Calculated properties

We ran PBE+D3(BJ) on Janus PtSSe and found that its density of states within about 0.4 eV of the Fermi level is 0.193 states/eV per atom.

When the orthorhombic Al3N2As (100) surface [Imm2, no. 44] (d_slab = 4.9 Å) is calculated with DFT (PBEsol), the electron affinity is 4.20 eV.

We ran HSE06@PBE on the (010) surface of GaAlSe3 [Cm] (3.8 Å film) and found that its electron affinity is 3.94 eV.

We ran DFT (PBEsol) on the hexagonal AlAg (11-20) surface [P-6m2, no. 187] (d_slab = 8.9 Å) (remark: doubtful) and found that its density of states within about 0.2 eV of the Fermi level is 0.432 states/eV per atom.

We ran HSE06@PBE on the rhombohedral ordered Cd0.5Mg0.5S0.5Se0.5 (11-20) surface [R3m, no. 160] (d_slab = 6.3 Å) and found that its ionization energy is 6.65 eV.

When a neutral C vacancy (VC) in hexagonal tungsten carbide [P-6m2, no. 187] (biaxially strained by -3% in the (0001) plane, cell of 36 atoms) is calculated with DFT (PBE) (remark: doubtful), the density of states within about 0.4 eV of the Fermi level is 0.195 states/eV per atom.

When the orthorhombic GaIn2Te3 (100) surface [Immm, no. 71] (d_slab = 8.7 Å) is calculated with DFT (LDA), the density of states within about 0.2 eV of the Fermi level is 0.428 states/eV per atom.

We ran rev-vdW-DF2 on a (001) surface slab of Al2GaTi3 (approximately 14 Å in thickness, {101}-oriented with respect to the parent tetragonal axes) and found that its density of states within about 0.2 eV of the Fermi level is 1.091 states/eV per atom.

When the rutile-type calcium bromide (001) surface (d_slab = 8.8 Å) is calculated with DFT (r2SCAN), the ionization energy is 6.93 eV.

We ran DFT (r2SCAN) on the (010) surface of Ga3AlAs2P2 [Cm] (9.8 Å film) and found that its surface energy is 0.84 J/m².

When monoclinic AlB3N2AsP [Cm, no. 8] is calculated with DFT (r2SCAN), the electron effective mass is 0.95 electron masses.

When Sn-site Ga (GaSn) in tetragonal ordered Sn0.5Ge0.5Se2 [I-4, no. 82] (substituted fraction x = 1/5) is calculated with MS2, the theoretical widest gap near the Fermi level is 1.703 eV and the theoretical gap between filled and empty levels is 0.000 eV.